Simulation summary

| crystal | case | theory | remark | nuclear quadrupole coupling constant C_Q of ⁷¹Ga [MHz] | ηQ |
|---|---|---|---|---|---|
| amorphous InGaZnO4 of low density (5.53 g/cm³) | Ga atom (neighbours O at 1.79, 1.83, 1.89 and 1.95 Å; nearest metal Zn at 2.82 Å; 3.06 Å from the defect) at an O vacancy (charge +2; the missing O was bonded to 1 In and 2 Ga; nearest metals In at 2.3 Å, Ga at 2.5 Å, Zn at 2.9 Å, Ga at 3.1 Å and Ga at 3.5 Å) | LAK on r2SCAN geometries | such values missed their lab check; a learned potential made the glass | -20.1 | 0.46 |